[DFT-PBEsol] Ti3GaB in No. 63: E_form = -0.48 eV/atom
[DFT-HSE06] RuIrGeSi in No. 65: E_form = -0.45 eV/atom
[DFT-HSE06] TaIrSi in No. 216: E_form = -0.94 eV/atom
[DFT (LDA)] ordered Hg0.75Zn0.25Te in No. 38: E_form = -0.20 eV/atom
[DFT-r2SCAN] Be2Cd3S3Se2 in No. 160: E_form = -0.76 eV/atom
[WC] In7P2As2Sb3 in R3m (remark: doubtful: it includes the strain energy of another functional's geometry): E_form = -0.10 eV/atom
[DFT-PBEsol] OsPdAs in F-43m: E_form = 0.13 eV/atom
[DFT-PBEsol] NiCoSe2 in No. 166: E_form = -0.01 eV/atom
[DFT-PBEsol] Zr2Pd4HgAu in No. 65: E_form = -0.68 eV/atom
[DFT-r2SCAN] Cr6S in No. 162: E_form = 0.61 eV/atom
[MACE-MPA-0 (machine-learned potential)] BaLuO6Cl in No. 149: E_form = -1.32 eV/atom
[DFT-r2SCAN] Ba3La in No. 25: E_form = 0.17 eV/atom
[mBEEF] Ca2AgAuP2 in No. 12 (remark: doubtful: it includes the strain energy of another functional's geometry): E_form = -0.91 eV/atom
[r²SCAN+rVV10] Hg4SSe2Te in No. 25 (remark: doubtful: it includes the strain energy of another functional's geometry): E_form = -0.19 eV/atom
[DFT-PBEsol] InAl3As3P in P3m1: E_form = -0.38 eV/atom
[RPA@r²SCAN] Hf3W2 in No. 166: E_form = 0.06 eV/atom
[DFT-HSE06] PtAuAg2 in P4mm (remark: doubtful: it includes the strain energy of another functional's geometry): E_form = -0.02 eV/atom
[DFT-r2SCAN] PbCd4Se5 in No. 82: E_form = -0.68 eV/atom
[PET-OMat-S (machine-learned potential)] ReSi in No. 198: E_form = -0.27 eV/atom; vs experiment: formation enthalpy -52.718 kJ/mol
[DFT-HSE06] CaAuP in P63/mmc: E_form = -0.94 eV/atom
[DFT (LDA)] monoclinic AlNbO4 in No. 12 (remark: doubtful: it includes the strain energy of another functional's geometry): E_form = -3.15 eV/atom
[DFT-r2SCAN] Na2CdCl2Br2 in I4/mmm: E_form = -1.56 eV/atom
[PET-OMAD-S (machine-learned potential)] HgPb3S3Se in Pmmm: E_form = -0.40 eV/atom
[PET-OMAD-S (machine-learned potential)] NbRuMo4 in No. 35: E_form = 0.06 eV/atom
[rVV10] ZrMo2Se8 in P-3m1: E_form = -0.27 eV/atom
[optB88-vdW] Ca2IrCuN2 in Pmmm: E_form = -0.92 eV/atom
[DFT-HSE06] Ag2CdSnS2Se2 in No. 42: E_form = -0.44 eV/atom
[rVV10] Ti3SSe3Te2 in No. 156: E_form = -0.99 eV/atom
[MACE-MPA-0 (machine-learned potential)] Ga2SbSe in No. 123: E_form = -0.19 eV/atom
[DFT-r2SCAN] Ti3Mo2WB6 in No. 5: E_form = -0.85 eV/atom
[DFT (LDA)] CrB-type VB in No. 63: E_form = -0.90 eV/atom; vs experiment: formation enthalpy -138.49 kJ/mol (298 K)
[DFT-HSE06] Si3As4 in Fd-3m: E_form = 0.15 eV/atom